Calculated properties

Formula & Space group & Case & Method & Remark & Result & expt. \\
\hline
orthorhombic HfSi$_{2}$ (100) surface & #70 & 3.8 Å thin film & DFT-PBE & doubtful: it includes the strain energy of another functional's geometry & γ$_{surf}$ 1.8 J/m² & - \\
zinc-blende CdSe & F-43m & - & SevenNet-l3i5 (machine-learned potential) & - & bulk elastic modulus 45 GPa & CdSe (P63mc): bulk modulus 55 GPa \\
trigonal AlWCN (11$\bar{2}$0) surface & #156 & 6.2 Å thin film & PET-OMat-S (machine-learned potential) & - & γ$_{surf}$ 1.6 J/m² & - \\
orthorhombic Hf$_{2}$CSi (100) surface & #31 & 8.0 Å thin film & DFT-PBE & - & density of states N(E) averaged over approximately E$_{F}$ ± 0.2 eV 0.523 states/eV per atom & - \\
hexagonal MoOs (11$\bar{2}$0) surface & #187 & 6.9 Å thin film & DFT-PBEsol & - & density of states N(E) averaged over approximately E$_{F}$ ± 0.2 eV 1.007 states/eV per atom & - \\
rhombohedral NaInF$_{4}$ (11$\bar{2}$0) surface & #166 & 7.8 Å thin film & HSE06@PBE & - & calculated E$_{gap}$ 6.2 eV & - \\
SnGe2O6 & C2/c & V substituting for Sn, 1 in 4 & DFT (r2SCAN) & doubtful & largest single-site spin moment (m$_{max}$) 0.750 Bohr magnetons & - \\
SrCd$_{2}$Sb$_{2}$ & - & thin (11$\bar{2}$0)-oriented layer, thickness ≈ 9 Å, As substituted for the outermost Sb & DFT-PBEsol & - & average nearest-neighbor distance 2.818 Å; out-of-plane distance between the outermost atoms 7.045 Å; d$_{NN}$ between a substituted site and the rest of the film 2.682 Å & - \\
Bi$_{5}$SbSeTe$_{8}$ & - & freestanding sheet & HSEsol & - & electron affinity (EA) 4.5 eV & - \\
hexagonal HfTi$_{3}$ (0001) surface & #194 & 9.3 Å thin film & PET-OMat-S (machine-learned potential) & - & γ$_{surf}$ 1.7 J/m² & - \\
NiAs-type TiS (10$\bar{1}$0) surface & - & 5.5 Å thin film & DFT-PBEsol & doubtful: it includes the strain energy of another functional's geometry & γ$_{surf}$ 1.2 J/m² & - \\
CaCO & - & thin (100)-oriented layer, thickness ≈ 9 Å, Ge substituted for the outermost C & DFT-PBEsol & - & density of states N(E) averaged over approximately E$_{F}$ ± 0.2 eV 0.470 states/eV per atom & - \\
WC-type TaN (11$\bar{2}$0) surface & - & 7.3 Å thin film & DFT (LDA) & - & E$_{vac}$ − E$_{F}$ 4.7 eV & TaN (phase not stated): work function 4.3 eV (film, approximate, gate metal) \\
Hf4Zr2CN5 & Cm & - & vdW-DF-C09 & - & density of states N(E) averaged over approximately E$_{F}$ ± 0.4 eV 0.283 states/eV per atom & - \\
hexagonal InS & #194 & freestanding sheet, 1-layer & PBE+D3(BJ) & - & calculated smallest direct gap 2.005 eV & bulk InS (β, orthorhombic): smallest direct gap 2.58 eV \\
trigonal HfZr$_{3}$Se$_{8}$ & #164 & - & PET-OMat-S+D3(BJ) (machine-learned potential) & - & formation energy per atom -1.3 eV atom⁻¹ & - \\
orthorhombic Hf$_{3}$Nb$_{5}$C$_{7}$N & #38 & - & PET-MAD-S 1.6 (machine-learned potential) & - & bulk elastic modulus 262 GPa & - \\
Ba2AlTaO6 & P4/mmm & Si substituting for Al, 1 in 4 & DFT-PBE & doubtful & total magnetic moment per cell 0.110 Bohr magnetons; largest single-site spin moment (m$_{max}$) 0.022 Bohr magnetons & - \\
orthorhombic Ag$_{2}$CuSn (100) surface & #31 & 4.6 Å thin film & DFT-PBE & - & density of states N(E) averaged over approximately E$_{F}$ ± 0.2 eV 0.486 states/eV per atom & - \\
bcc Ta & - & - & DFT (r2SCAN) & - & density of states N(E) averaged over approximately E$_{F}$ ± 0.2 eV 1.282 states/eV per atom; ⟨v$_{F}$⟩ 6.118 10⁵ m/s & - \\
rhombohedral CoNiSi$_{4}$ & #166 & neutral nickel vacancy, 24-atom simulation cell, with respect to the elemental phases & DFT (LDA) & - & defect formation enthalpy ΔH$_{f}$ 2.8 eV & - \\
orthorhombic W$_{2}$CoB$_{2}$ & #71 & - & DFT (r2SCAN) & - & density of states N(E) averaged over approximately E$_{F}$ ± 0.4 eV 0.448 states/eV per atom & - \\
monoclinic ZrSnSSe$_{3}$ & #8 & niobium replacing zirconium (site 2 of 2), 1/6 substitution & PBE+D3(BJ) & doubtful: the moment doesn't fit the electron count, so bands are partly filled on this k-mesh & total magnetic moment per cell 0.737 Bohr magnetons; largest single-site spin moment (m$_{max}$) 0.198 Bohr magnetons & - \\
diamond cubic Si & Fd-3m & - & hybrid DFT (HSE06) & - & calculated smallest direct gap 3.342 eV & smallest direct gap 3.34 eV (at zone centre) \\
trigonal MgCdS$_{2}$ (11$\bar{2}$0) surface & #156 & 4.1 Å thin film & revPBE+D3 & - & E$_{vac}$ − E$_{VBM}$ 6.5 eV & - \\
orthorhombic NiCuAl (010) surface & #44 & 5.0 Å thin film & DFT (r2SCAN) & - & density of states N(E) averaged over approximately E$_{F}$ ± 0.2 eV 0.454 states/eV per atom & - \\
GaInAsSb & Pmm2 & neutral As-on-Sb antisite, 32-atom cell & PBEsol+D3 & - & calculated E$_{LUMO}$ − E$_{HOMO}$ 0.046 eV & - \\
ZrVNi4 & C2/m & (100) surface, 7.8 Å film & DFT (LDA) & - & E$_{vac}$ − E$_{F}$ 4.9 eV & - \\
tetragonal HfTi$_{2}$Fe & #123 & - & PET-OMat-S (machine-learned potential) & - & elastic constant C$_{44}$ 39.79 GPa; Poisson's ratio (Voigt–Reuss–Hill average) 0.332; longitudinal acoustic velocity (polycrystalline average) 4.656 km/s; polycrystalline transverse sound velocity 2.334 km/s; elastic Debye temperature θ$_{D}$ 308.2 K & - \\
trigonal Nb₄WCN₄ & P3m1, No. 156 & S substitutional on N (site 2 of 4), 1 in 16 & DFT (r2SCAN) & doubtful: it includes the strain energy of another functional's geometry & energy of substitution 2.5 eV & - \\
cubic PdAl$_{2}$ (111) surface & #225 & 13.7 Å thin film & DFT-PBE & - & E$_{vac}$ − E$_{F}$ 4.2 eV & - \\
trigonal MoP & #156 & neutral molybdenum vacancy, 36-atom supercell, P-rich conditions & DFT-PBE & doubtful & defect formation enthalpy ΔH$_{f}$ 0.8 eV & - \\